Crystal, Symmetry, Case, Theory, Remark, Result
amorphous oxide with a metal composition of In:Ga:Zn = 2:1:2, -, "O atom (bonded to 2 In and 1 Zn; 3.91 Å from the defect) at an O vacancy (charge 0; the missing O was bonded to 1 In, 1 Ga and 1 Zn; nearest metals Zn at 1.7 Å, In at 1.8 Å, Ga at 2.4 Å, Zn at 2.9 Å and In at 3.2 Å)", LAK on r2SCAN geometries, such values missed their lab check; a learned potential made the glass, ¹⁷O quadrupolar coupling constant C_Q 2.14 MHz
gas-phase dissociative ionization e⁻ + GaMe(dmae) → GaMe⁺ + dmae + 2 e⁻, -, dmae: 2-dimethylaminoethoxo, PBE0-D3(BJ)//ωB97X-D3(BJ), not checked against measurements, thermochemical onset at 0 K 10.42 eV
"hydroxylated α-cristobalite SiO2(101) (single silanols, 4.9 OH/nm²)", -, "N atom (in a molecule with no bond to the surface; bonded to 2 C and Si; accepting an H bond from O) of intact adsorbed SiH3(NiPr2), surface coverage 0.61 nm⁻²", PBEsol ΔSCF on r2SCAN+rVV10 geometries, not checked against measurements, N 1s binding energy shift relative to N bonded to 2 C and Si in gas-phase SiH3(NiPr2) 0.47 eV
ZnTe, F-43m, "arsenic on a tellurium site at a coherent twin boundary (CTB) on (111), twinned by rotation, not reflection, net charge -1", HSE06 on r2SCAN geometries, not checked against measurements, "dopant segregation energy at the site closest to the fault plane, taken from the side of the polar fault with the lower dopant energy, negative values meaning segregation is favored 0.021 eV; minimum segregation energy over sites near the planar fault, for the side of the polar fault on which the defect has the lower energy, negative if bound to the fault 0.001 eV"
the gas-phase dissociation AsClBr → AsCl + Br, -, -, ωB97M-V//ωB97X-D3(BJ), not checked against measurements, energy required to break the bond at T = 0 K 2.54 eV
Mo, Im-3m, "free-standing (110) slab, 0.67 nm thick,, slab of 3 atomic layers, ordered H adlayer (7.1 atoms/nm²) on the top surface", r2SCAN, -, H height above the topmost atom of the film 1.04 Å; minimum distance between adsorbed H and its nearest Mo neighbor 1.94 Å
amorphous oxide with a metal composition of In:Ga:Zn = 2:1:1, -, "In atom (neighbours O at 2.08, 2.15, 2.21, 2.21, 2.23 and 2.37 Å; nearest metal In at 3.04 Å; 2.6 Å from the defect) at interstitial H (charge +1; as a hydroxyl; nearest metals Ga at 2.5 Å, In at 2.6 Å, In at 2.6 Å, Zn at 2.8 Å and In at 2.9 Å)", HSE06 on r2SCAN geometries, "such values missed their lab check, which had only other elements; a learned potential made the glass", quadrupole coupling constant C_Q of ¹¹⁵In -218 MHz; EFG tensor asymmetry 0.53
the reaction NH3* → NH2* + H* on Ru(0001) precovered with 5.9 NH per nm², -, 1.02 nm² cell, optB88-vdW//rev-vdW-DF2, the same calculation in rev-vdW-DF2 missed its lab check on clean surfaces' barriers; any barrier to entering the layer is left out, transition-state energy referenced to the vapour-phase reactant 0.28 eV